| Crystal | Space group | System | Functional | Remark | Result |
|---|---|---|---|---|---|
| AgTaSe3 | Cmcm | - | HSEsol | - | volume 20.7 Å³ per atom |
| Mo2Si | I4/mcm | - | PBEsol+DMFT | - | largest lasting moment of a d shell in the paramagnet 0.107 μB; largest instantaneous moment of a d shell 1.763 μB; mass enhancement of the quasiparticles 1.117 |
| Zr3SSeTe4 | P3m1 | -1% biaxial strain in the (0001) plane | EV93 | - | calculated band gap 0.00 eV |
| InTe | Fm-3m | -3% uniaxial strain along [111], other dimensions held | PBEsol | without LO-TO splitting | highest zone-center phonon 99 cm⁻¹ |
| CdYAuGa | F-43m | - | PBEsol | - | volume 19.9 Å³ per atom |
| Ti2AuC | R3m | - | PBEsol | - | density of states within about 0.2 eV of the Fermi level 0.936 states/eV per atom; mean Fermi velocity 1.812 10⁵ m/s; shear modulus (Hill average) 48.41 GPa; Young's modulus (Hill average) 132.8 GPa; elastic constant C11 232.0 GPa; elastic constant C12 174.3 GPa |
| LaCoPoO6 | P312 | +1.5% biaxial strain in the (0001) plane | HISS | - | calculated band gap 3.48 eV |
| NaRhF6 | R-3 | -2.4% biaxial strain in the (0001) plane | LDA | - | magnetic moment 0.25 μB per atom |